{"formula": "Sn2PbBaO6", "sg": "Pmm2, orthorhombic", "case": "-4.5% biaxial strain parallel to (010)", "xc": "r2SCAN meta-GGA", "average volume per atom [Å³/atom]": 13.2}
{"formula": "Al2Cr3HfC2", "sg": "P3m1, trigonal", "xc": "r2SCAN meta-GGA", "average volume per atom [Å³/atom]": 12.2}
{"formula": "Sn3HfS6Se2", "sg": "P3m1, trigonal", "xc": "PET-OMAD-S+D3(BJ) (machine-learned potential)", "average volume per atom [Å³/atom]": 21.7}
{"formula": "Si3Ge6C", "sg": "R3m, rhombohedral", "case": "ε_[0001] = -2%, uniaxial", "xc": "PET-OMat-S (machine-learned potential)", "average volume per atom [Å³/atom]": 20.1}
{"formula": "SnTiHfS6", "sg": "R-3, rhombohedral", "case": "ε_[11-20] = +1.5%, uniaxial", "xc": "HSE06+D3", "average volume per atom [Å³/atom]": 22.3}
{"formula": "Pd3Se4", "sg": "C2/m, monoclinic", "case": "ε_[100] = -1%, uniaxial", "xc": "PET-MAD-S 1.6 (machine-learned potential)", "average volume per atom [Å³/atom]": 19.7}
{"formula": "In7P2As4Sb", "sg": "R3m, rhombohedral", "case": "4 GPa", "xc": "N12", "average volume per atom [Å³/atom]": 26.4}
{"formula": "AuNi2Pd9", "sg": "P4/mmm, tetragonal", "xc": "DFT (PBEsol)", "average volume per atom [Å³/atom]": 14.1}